Simulation summary

We ran LDA on a 2D sheet of TiNiSnS₃ and found that its N(E) within ~0.4 eV of E_F is 0.368 states/eV per atom. We ran MACE-MPA-0 (machine-learned potential) on a neutral B interstitial in Pt2Cu3Al4 (space group P2/m) (36-atom cell, from the pure elements) and found that its formation energy E_f is 0.78 eV. We ran r²SCAN on Cd₄MgZn₃S₂Te₆ (space group Cm) and found that its ρ is 5.209 g/cc, its nearest-neighbor distance averaged over all atoms is 2.637 angstrom, its lattice parameter a is 29.88 angstrom, its b-axis lattice constant is 4.371 angstrom, its c lattice constant is 7.566 angstrom and its β angle of the conventional unit cell is 104.6 °. When Ta₄MoVC₆(100) surface (space group C2/m) (9.3 Å film) is calculated with PBEsol (remark: doubtful), the N(E) within ~0.2 eV of E_F is 0.380 states/eV per atom. When the (100) surface of Ta3Ni4 (space group I4/mmm) (6.3 Å film) is calculated with SOGGA (remark: doubtful: it includes the strain energy of another functional's geometry), the E_surf is 3.30 J m⁻². We ran MS-PBEl on As substituting for Te (AsTe) (site 5 of 7) in MgCd₅HgTe₇ (space group P1) (1 in 14) and found that its calculated largest energy gap near the Fermi level is 0.759 eV and its calculated electronic gap between occupied and empty levels is 0.000 eV. We ran HSE06 on a neutral Ge vacancy (site 3 of 3) in Mo2Ge3 (space group C2/m) (30-atom cell, Mo-rich) (remark: doubtful: it includes the strain energy of another functional's geometry) and found that its formation energy E_f is 2.75 eV. When the (11-20) surface of Cu6Al (space group R-3m) (3.9 Å film) is calculated with HISS (remark: doubtful), the electron work function is 4.49 eV. We ran HSE12s on Y₄BiTe₃(100) surface (space group I4/mmm) (12.2 Å film) and found that its electron work function is 3.17 eV. When Co substituting for Mo (CoMo) (site 2 of 2) in alpha-nickel molybdate (1 in 4) is calculated with r²SCAN, the net spin magnetization integrated over the cell is 11 Bohr magnetons and the max. atomic spin moment m_s is 2.340 Bohr magnetons. We ran r2SCAN+rVV10 on Hf substituting for Sn (HfSn) in 1T-tin diselenide (space group P3̄m1) (16.7% Hf) and found that its calculated largest energy gap near the Fermi level is 0.621 eV and its calculated electronic gap between occupied and empty levels is 0.621 eV. Measurements on undoped SnSe2 (trigonal, P-3m1) find a band gap of 0.97 eV (indirect). We ran PBEsol on Br substituting for Se (BrSe) in a sheet of nickel diselenide (NiSe₂) (2.08% Br) (remark: doubtful: the k-mesh, or the interpolation on it, may be too coarse) and found that its net spin magnetization integrated over the cell is 0.914 Bohr magnetons and its max. atomic spin moment m_s is 0.074 Bohr magnetons. We ran r²SCAN on the neutral Mg vacancy (VMg) in LiMgBN₂ (space group I4̄m2) (45-atom cell, from the pure elements) and found that its formation energy E_f is 7.01 eV. We ran PET-OMAD-S (machine-learned potential) on the neutral Se vacancy (VSe) (site 1 of 2) in Pt₂S₂SeTe (space group P3m1) (36-atom cell, from the pure elements) (remark: doubtful: it includes the strain energy of another functional's geometry) and found that its formation energy E_f is 1.89 eV. When Hf₂MoZn₂(100) surface (space group Cmmm) (7.3 Å film) is calculated with rev-vdW-DF2, the electron work function is 4.03 eV. We ran HSE06 on CsClF(110) surface (space group I4/mmm) (6.0 Å film) and found that its calculated energy band gap is 4.98 eV. We ran HSE06 on the neutral Al vacancy (VAl) in Ca₂RhAl₃ (space group R3̄m) (24-atom cell, from the pure elements) (remark: doubtful: it includes the strain energy of another functional's geometry) and found that its formation energy E_f is 1.68 eV. We ran HSE06 on NbPdZn₂ (space group P4/mmm) and found that its calculated energy band gap is 0.00 eV. When YHf₄Co₅ (space group P4/mmm) is calculated with PBEsol, the formation energy is -0.34 eV/atom. When Sc₇Co₂S₂(010) surface (space group Imm2) (6.8 Å film) is calculated with PBEsol, the E_surf is 2.00 J m⁻². When K₂MgSnTe₄ (space group I4̄2m) is calculated with PET-OMat-S+D3(BJ) (machine-learned potential), the lowest zone-center optical phonon frequency (negative if imaginary) is 50.96 1/cm. We ran LDA on LaAuInGa₂(100) surface (space group Imm2) (8.7 Å film) and found that its N(E) within ~0.2 eV of E_F is 0.654 states/eV per atom. We ran HSE06 on W substituting for Mo (WMo) in Nb₇Mo (space group I4/mmm) (1 in 4) and found that its N(E) within ~0.4 eV of E_F is 1.073 states/eV per atom. When the (101) face of gadolinium niobate (GdNbO₄) (space group I4₁/a) (14.2 Å film) is calculated with PBEsol, the ionization potential is 5.41 eV. When the (001) surface of Sc2O (space group I41/amd) (12.0 Å film) is calculated with PBEsol, the electron work function is 2.95 eV. We ran TM on the neutral W vacancy (VW) (next to 6 Se) in TaW₃Se₆Te₂ (space group P6̄m2) (36-atom cell) and found that its N(E) within ~0.4 eV of E_F is 0.531 states/eV per atom. We ran LDA on the (100) surface of YScAs (space group P4/nmm) (8.1 Å film) and found that its calculated energy band gap is 0.00 eV. We ran r²SCAN on Sb substituting for Pt (SbPt) in TiPtTe₄ (space group P3̄m1) (1 in 4) and found that its N(E) within ~0.4 eV of E_F is 0.463 states/eV per atom. We ran PBEsol on ScHfPt6 (space group P4/mmm) and found that its atomic volume is 15.6 Å^3/atom. We ran HSE06 on a neutral O vacancy (site 2 of 2) in 4H-BaCrO3 (space group P63/mmc) (40-atom cell) (remark: not the ground state; doubtful: the average over energy may be far from the value at the Fermi level itself, and can even change the other way) and found that its N(E) within ~0.4 eV of E_F is 0.014 states/eV per atom. We ran MS-B86bl on Pd₄Si(101) surface (space group P4/nbm) (9.1 Å film) and found that its N(E) within ~0.2 eV of E_F is 0.432 states/eV per atom. When LiSiGeAs3 (space group Cc) is calculated with r²SCAN, the Hill shear modulus is 28.62 GPa, the VRH Young's modulus is 72.74 GPa, the alloy formation enthalpy from the Imm2 parent compounds LiGe₂As₃ and LiSi₂As₃ is -1.725 meV per atom, the Poisson's ratio (Voigt–Reuss–Hill average) is 0.271, the longitudinal wave velocity of the polycrystalline aggregate is 4.692 km/s and the aggregate shear-wave velocity V_S is 2.630 km/s.